Relaxed structures from a DFT study of these cases:
- a top Si atom (originally bonded to 4 O) carrying 1 HCOO (the surface has 1 H on its O atoms) on amorphous SiO2 with 1.4 free OH per nm²
- a top Si atom (originally bonded to 4 O) carrying 2 HCOO (the surface has 2 H on its O atoms) on amorphous SiO2 with 1.4 free OH per nm²
- the reaction Si(HCOO)* + HCOOH(g) → Si(HCOO)2* + H* (on O) at a top Si atom (originally bonded to 4 O) on amorphous SiO2 with 1.4 free OH per nm²

They can include metastable forms and reference structures, such as a clean host or a free molecule. Learned potentials proposed many of the starting structures, and made any amorphous part.

A slab (C2H12O62Si29), relaxed in r2SCAN+rVV10 with the first 34 atoms held:
105
Lattice="12.0481 0 0 -0.1842 12.0409 0 0 0 30" pbc="T T F"
H 6.495 8.504 6
H 1.397 2.37 6.221
H 5.891 4.253 6.189
H 11.44 11.547 6.235
O 0.269 11.591 6.618
O 0.771 2.226 6.933
O 8.161 3.645 7.092
H 10.633 4.226 7.212
Si 6.606 3.958 7.436
Si 6.571 8.685 7.449
Si 0.771 0.764 7.654
O 7.192 10.182 7.744
H 2.94 4.14 7.884
Si 9.444 3.98 8.027
O 5.941 2.668 8.148
O 7.549 7.546 8.092
O 5.076 8.57 8.086
O 2.237 0.405 8.21
O 6.488 5.182 8.481
O 9.145 0.083 8.704
O 11.695 0.874 8.784
O 9.067 5.368 8.81
O 3.884 10.753 8.875
O 9.703 2.679 8.951
Si 7.654 6.183 8.968
Si 7.948 10.878 9.001
Si 3.326 0.06 9.346
Si 10.2 1.178 9.301
Si 4.285 9.267 9.312
O 8.806 9.659 9.647
O 2.968 8.441 9.835
O 6.863 11.426 10.101
O 5.329 9.28 10.562
O 2.308 11.819 10.685
Si 3.043 4.289 9.373
O 4.469 1.138 9.634
Si 5.363 2.459 9.623
O 3.101 5.88 9.57
O 4.419 3.696 10.026
O 1.818 3.635 10.218
O 6.685 2.342 10.547
O 7.329 6.412 10.536
Si 2.869 7.048 10.635
O 10.349 1.056 10.882
O 1.435 6.892 11.331
Si 9.115 9.453 11.264
O 9.081 3.2 11.603
O 11.749 3.177 11.671
Si 1.305 3.35 11.743
O 4.115 7.107 11.696
O 10.556 10.039 11.673
Si 7.046 11.536 11.702
Si 7.67 2.463 11.789
O 8.969 7.925 11.791
Si 10.437 2.308 11.924
Si 5.024 8.448 11.944
Si 7.655 6.99 12.009
Si 1.971 0.296 12.148
O 7.973 10.289 12.074
O 8.118 0.862 12.193
O 1.971 1.937 12.234
O 6.428 7.933 12.528
O 0.283 11.813 12.464
O 5.725 11.792 12.59
O 1.597 4.672 12.676
O 11.376 6.035 12.727
Si 0.925 6.194 12.715
O 4.2 9.402 12.917
O 6.851 3.024 13.023
Si 11.228 10.737 12.991
O 7.774 5.828 13.139
O 2.798 11.695 13.243
O 10.312 1.649 13.36
H 4.982 6.097 13.536
H 10.844 6.385 13.457
O -0.018 9.569 13.787
Si 9.098 0.598 13.92
O 1.412 7.237 13.88
O 10.002 11.355 13.899
Si 3.54 10.441 13.959
Si 5.963 11.991 14.249
O 5.359 5.771 14.357
O 7.555 11.644 14.392
Si 6.943 5.561 14.55
Si 7.091 2.62 14.594
Si 1.089 8.678 14.586
O 5.934 1.474 14.823
O 8.5 1.871 14.848
O 2.439 9.575 14.777
O 4.78 11.046 14.851
O 10.177 6.983 15.213
O 7.097 4.087 15.264
O 7.581 6.6 15.617
H 11.039 7.298 15.568
O 0.443 8.256 16.017
O 8.513 8.97 16.05
Si 8.893 7.351 16.123
H -0.1 8.917 16.482
C 9.279 9.941 16.53
H 8.75 10.898 16.528
O 10.41 9.798 16.933
O 9.28 6.926 17.674
C 8.608 7.325 18.776
O 7.654 8.044 18.769
H 9.071 6.897 19.675

A slab (C2H12O62Si29), relaxed in r2SCAN+rVV10 with the first 34 atoms held:
105
Lattice="12.0481 0 0 -0.1842 12.0409 0 0 0 30" pbc="T T F"
H 6.495 8.504 6
H 1.397 2.37 6.221
H 5.891 4.253 6.189
H 11.44 11.547 6.235
O 0.269 11.591 6.618
O 0.771 2.226 6.933
O 8.161 3.645 7.092
H 10.633 4.226 7.212
Si 6.606 3.958 7.436
Si 6.571 8.685 7.449
Si 0.771 0.764 7.654
O 7.192 10.182 7.744
H 2.94 4.14 7.884
Si 9.444 3.98 8.027
O 5.941 2.668 8.148
O 7.549 7.546 8.092
O 5.076 8.57 8.086
O 2.237 0.405 8.21
O 6.488 5.182 8.481
O 9.145 0.083 8.704
O 11.695 0.874 8.784
O 9.067 5.368 8.81
O 3.884 10.753 8.875
O 9.703 2.679 8.951
Si 7.654 6.183 8.968
Si 7.948 10.878 9.001
Si 3.326 0.06 9.346
Si 10.2 1.178 9.301
Si 4.285 9.267 9.312
O 8.806 9.659 9.647
O 2.968 8.441 9.835
O 6.863 11.426 10.101
O 5.329 9.28 10.562
O 2.308 11.819 10.685
Si 3.053 4.294 9.372
O 3.15 5.886 9.543
O 4.47 1.135 9.631
Si 5.365 2.454 9.621
O 4.419 3.686 10.033
O 1.82 3.677 10.235
O 6.695 2.329 10.527
O 7.339 6.416 10.54
Si 2.895 7.04 10.618
O 10.343 1.056 10.885
O 1.457 6.856 11.29
Si 9.118 9.45 11.266
O 9.071 3.203 11.6
O 11.734 3.18 11.659
Si 1.288 3.358 11.746
O 4.133 7.099 11.687
O 10.563 10.023 11.677
Si 7.049 11.532 11.702
Si 7.662 2.458 11.78
O 8.994 7.908 11.798
Si 10.424 2.31 11.924
Si 5.024 8.451 11.947
Si 7.644 6.996 12.02
Si 1.966 0.299 12.146
O 7.98 10.286 12.072
O 8.115 0.863 12.191
O 1.959 1.944 12.227
O 6.447 7.976 12.511
O 0.279 11.816 12.459
H 10.804 6.822 12.57
O 5.724 11.778 12.584
O 1.543 4.668 12.712
O 11.366 6.046 12.677
Si 0.925 6.206 12.689
O 4.181 9.402 12.904
O 6.814 3.025 12.99
Si 11.22 10.745 12.997
O 7.724 5.836 13.155
O 2.799 11.708 13.24
O 10.302 1.679 13.375
H 4.89 5.964 13.573
O 1.43 7.281 13.806
O -0.025 9.583 13.796
Si 9.081 0.612 13.93
O 9.994 11.383 13.878
Si 3.534 10.445 13.952
Si 5.957 11.985 14.243
O 5.339 6.01 14.421
O 7.549 11.66 14.393
Si 7.038 2.629 14.567
Si 6.89 5.603 14.579
Si 1.089 8.685 14.575
O 5.899 1.47 14.797
O 8.464 1.909 14.824
O 2.431 9.591 14.772
O 4.78 11.035 14.844
H 11.049 3.813 15.197
O 6.96 4.092 15.231
O 9.81 7.949 15.549
C 11.039 4.848 15.564
O -0.028 5.53 15.685
O 7.59 6.566 15.674
H 10.726 8.192 15.798
O 9.788 5.219 15.853
O 0.439 8.341 16.02
Si 9.097 6.689 16.217
H 0.487 7.421 16.324
O 8.931 6.779 17.874
O 11.141 6.927 18.254
C 10.011 6.895 18.658
H 9.725 6.956 19.715

A slab (C2H12O62Si29), relaxed in r2SCAN+rVV10 with the first 34 atoms held:
105
Lattice="12.0481 0 0 -0.1842 12.0409 0 0 0 30" pbc="T T F"
H 6.495 8.504 6
H 1.397 2.37 6.221
H 5.891 4.253 6.189
H 11.44 11.547 6.235
O 0.269 11.591 6.618
O 0.771 2.226 6.933
O 8.161 3.645 7.092
H 10.633 4.226 7.212
Si 6.606 3.958 7.436
Si 6.571 8.685 7.449
Si 0.771 0.764 7.654
O 7.192 10.182 7.744
H 2.94 4.14 7.884
Si 9.444 3.98 8.027
O 5.941 2.668 8.148
O 7.549 7.546 8.092
O 5.076 8.57 8.086
O 2.237 0.405 8.21
O 6.488 5.182 8.481
O 9.145 0.083 8.704
O 11.695 0.874 8.784
O 9.067 5.368 8.81
O 3.884 10.753 8.875
O 9.703 2.679 8.951
Si 7.654 6.183 8.968
Si 7.948 10.878 9.001
Si 3.326 0.06 9.346
Si 10.2 1.178 9.301
Si 4.285 9.267 9.312
O 8.806 9.659 9.647
O 2.968 8.441 9.835
O 6.863 11.426 10.101
O 5.329 9.28 10.562
O 2.308 11.819 10.685
Si 3.051 4.293 9.372
O 4.469 1.136 9.633
Si 5.366 2.455 9.622
O 3.136 5.884 9.551
O 4.418 3.688 10.031
O 1.818 3.668 10.232
O 6.695 2.336 10.529
O 7.329 6.415 10.538
Si 2.888 7.043 10.622
O 10.35 1.06 10.884
O 1.449 6.862 11.302
Si 9.118 9.446 11.265
O 9.075 3.202 11.606
O 11.74 3.184 11.674
Si 1.296 3.355 11.747
O 4.125 7.102 11.692
O 10.564 10.02 11.675
Si 7.053 11.532 11.702
Si 7.666 2.457 11.782
O 8.983 7.907 11.791
Si 10.429 2.309 11.929
Si 5.021 8.453 11.946
Si 7.64 6.996 12.016
Si 1.971 0.299 12.147
O 7.983 10.285 12.072
O 8.118 0.862 12.185
O 1.967 1.943 12.23
O 6.438 7.969 12.516
O 0.281 11.82 12.454
O 5.73 11.775 12.589
O 1.567 4.666 12.709
Si 0.947 6.203 12.706
O 11.391 6.024 12.766
H 10.824 6.797 12.868
O 4.176 9.402 12.905
O 6.821 3.018 12.997
Si 11.227 10.743 12.988
O 7.717 5.829 13.147
O 2.799 11.707 13.244
O 10.31 1.67 13.375
H 4.903 6.028 13.573
O 1.459 7.275 13.826
O 0.001 9.581 13.776
Si 9.093 0.604 13.937
O 10.008 11.374 13.883
Si 3.542 10.448 13.957
Si 5.969 11.98 14.248
O 5.334 5.976 14.429
O 7.562 11.654 14.39
Si 7.049 2.621 14.573
Si 6.89 5.587 14.572
Si 1.108 8.692 14.575
O 5.91 1.462 14.804
O 8.474 1.903 14.828
O 2.444 9.597 14.79
O 4.788 11.033 14.847
O 9.85 7.853 15.081
O 6.967 4.084 15.237
H 11.239 3.859 15.325
H 10.665 8.269 15.419
C 11.101 4.887 15.682
O 9.817 5.22 15.691
O 7.616 6.552 15.658
O -0.038 5.603 16.027
Si 9.171 6.732 16.006
O 0.42 8.334 16
H 0.408 7.385 16.222
O 9.43 6.941 17.628
O 8.444 8.964 17.762
C 9.029 8.059 18.277
H 9.318 8.008 19.334

A slab (C2H12O62Si29), relaxed in r2SCAN+rVV10 with the first 34 atoms held:
105
Lattice="12.0481 0 0 -0.1842 12.0409 0 0 0 30" pbc="T T F"
H 6.495 8.504 6
H 1.397 2.37 6.221
H 5.891 4.253 6.189
H 11.44 11.547 6.235
O 0.269 11.591 6.618
O 0.771 2.226 6.933
O 8.161 3.645 7.092
H 10.633 4.226 7.212
Si 6.606 3.958 7.436
Si 6.571 8.685 7.449
Si 0.771 0.764 7.654
O 7.192 10.182 7.744
H 2.94 4.14 7.884
Si 9.444 3.98 8.027
O 5.941 2.668 8.148
O 7.549 7.546 8.092
O 5.076 8.57 8.086
O 2.237 0.405 8.21
O 6.488 5.182 8.481
O 9.145 0.083 8.704
O 11.695 0.874 8.784
O 9.067 5.368 8.81
O 3.884 10.753 8.875
O 9.703 2.679 8.951
Si 7.654 6.183 8.968
Si 7.948 10.878 9.001
Si 3.326 0.06 9.346
Si 10.2 1.178 9.301
Si 4.285 9.267 9.312
O 8.806 9.659 9.647
O 2.968 8.441 9.835
O 6.863 11.426 10.101
O 5.329 9.28 10.562
O 2.308 11.819 10.685
Si 3.043 4.291 9.373
O 4.466 1.14 9.634
Si 5.361 2.46 9.621
O 3.097 5.883 9.554
O 4.417 3.696 10.024
O 1.819 3.651 10.232
O 6.685 2.333 10.536
O 7.363 6.388 10.552
Si 2.886 7.047 10.627
O 10.341 1.047 10.883
O 1.454 6.903 11.33
Si 9.115 9.45 11.265
O 9.076 3.197 11.593
O 11.737 3.167 11.653
Si 1.289 3.348 11.745
O 4.128 7.103 11.673
O 10.56 10.026 11.677
Si 7.045 11.53 11.702
Si 7.666 2.458 11.779
O 9.001 7.91 11.794
Si 10.426 2.302 11.922
Si 5.035 8.429 11.938
Si 7.667 6.977 12.03
Si 1.964 0.296 12.144
O 7.974 10.281 12.074
O 8.111 0.859 12.191
O 1.963 1.938 12.237
O 6.45 7.936 12.504
O 0.276 11.817 12.458
H 10.786 6.796 12.569
O 5.722 11.783 12.589
O 1.538 4.666 12.701
O 11.359 6.029 12.68
Si 0.914 6.198 12.693
O 4.234 9.39 12.93
O 6.843 3.034 13.001
Si 11.221 10.743 12.993
O 7.826 5.868 13.207
O 2.793 11.685 13.23
O 10.304 1.66 13.365
O -0.005 9.577 13.778
Si 9.092 0.603 13.932
O 1.381 7.229 13.88
Si 3.553 10.442 13.943
O 10 11.368 13.889
Si 5.959 12 14.242
O 7.549 11.658 14.399
Si 7.074 2.632 14.569
Si 1.098 8.686 14.571
Si 7.203 5.631 14.725
H 5.685 7.208 14.724
O 5.92 1.487 14.805
O 8.485 1.892 14.838
O 2.458 9.564 14.76
O 5.721 6.253 14.855
O 4.758 11.082 14.858
O 7.04 4.089 15.25
O 6.641 8.845 15.293
O 9.832 8.471 15.716
O 8.269 6.294 15.754
H 10.795 8.55 15.881
O 0.46 8.421 16.046
H 0.417 7.511 16.38
C 6.742 9.032 16.48
Si 8.873 7.529 16.559
H 6.082 9.693 17.055
O 11.533 6.158 17.236
O 7.662 8.457 17.249
O 9.537 6.912 17.965
C 10.685 6.256 18.086
H 10.776 5.805 19.082

A slab (C2H12O62Si29), relaxed in r2SCAN+rVV10 with the first 34 atoms held:
105
Lattice="12.0481 0 0 -0.1842 12.0409 0 0 0 30" pbc="T T F"
H 6.495 8.504 6
H 1.397 2.37 6.221
H 5.891 4.253 6.189
H 11.44 11.547 6.235
O 0.269 11.591 6.618
O 0.771 2.226 6.933
O 8.161 3.645 7.092
H 10.633 4.226 7.212
Si 6.606 3.958 7.436
Si 6.571 8.685 7.449
Si 0.771 0.764 7.654
O 7.192 10.182 7.744
H 2.94 4.14 7.884
Si 9.444 3.98 8.027
O 5.941 2.668 8.148
O 7.549 7.546 8.092
O 5.076 8.57 8.086
O 2.237 0.405 8.21
O 6.488 5.182 8.481
O 9.145 0.083 8.704
O 11.695 0.874 8.784
O 9.067 5.368 8.81
O 3.884 10.753 8.875
O 9.703 2.679 8.951
Si 7.654 6.183 8.968
Si 7.948 10.878 9.001
Si 3.326 0.06 9.346
Si 10.2 1.178 9.301
Si 4.285 9.267 9.312
O 8.806 9.659 9.647
O 2.968 8.441 9.835
O 6.863 11.426 10.101
O 5.329 9.28 10.562
O 2.308 11.819 10.685
Si 3.046 4.289 9.373
O 4.467 1.139 9.632
Si 5.363 2.457 9.622
O 3.107 5.881 9.555
O 4.421 3.695 10.027
O 1.822 3.65 10.23
O 6.688 2.324 10.538
O 7.34 6.413 10.542
Si 2.877 7.044 10.624
O 10.34 1.051 10.883
O 1.452 6.899 11.327
Si 9.114 9.446 11.265
O 9.069 3.194 11.599
O 11.73 3.177 11.643
Si 1.283 3.353 11.744
O 4.13 7.091 11.679
O 10.554 10.021 11.684
Si 7.044 11.528 11.701
Si 7.663 2.45 11.786
O 8.989 7.906 11.793
Si 10.426 2.307 11.921
Si 5.023 8.441 11.936
Si 7.653 6.987 12.026
Si 1.96 0.292 12.147
O 7.965 10.273 12.071
O 8.117 0.85 12.201
O 1.94 1.934 12.232
O 6.425 7.934 12.521
O 0.285 11.782 12.479
O 11.348 6.012 12.646
H 10.771 6.783 12.635
O 5.723 11.782 12.589
O 1.537 4.672 12.693
Si 0.9 6.204 12.697
O 4.192 9.396 12.896
O 6.831 3.006 13.009
Si 11.222 10.713 13.014
O 7.756 5.842 13.171
H 4.886 5.914 13.234
O 2.809 11.71 13.232
O 10.311 1.659 13.363
O -0.055 9.535 13.815
Si 9.1 0.606 13.92
O 1.345 7.239 13.873
Si 3.524 10.434 13.933
O 9.987 11.36 13.891
O 5.219 5.496 14.034
Si 5.948 11.982 14.248
O 7.548 11.621 14.39
Si 6.771 5.512 14.47
Si 7.059 2.613 14.585
Si 1.071 8.673 14.637
O 2.432 9.574 14.745
O 5.913 1.458 14.813
O 8.471 1.867 14.831
H 7.949 9.927 14.805
O 4.77 11.023 14.836
O 8.015 8.955 14.881
O 7.019 4.081 15.246
O 7.094 6.609 15.608
Si 7.372 8.11 16.068
O 0.625 8.412 16.151
H 11.853 7.905 16.298
O 10.194 7.358 16.456
O 5.92 8.671 16.655
C 5.812 9.902 17.18
O 6.703 10.708 17.197
C 9.603 7.759 17.431
O 8.317 8.07 17.452
H 4.807 10.068 17.583
H 10.072 7.911 18.411
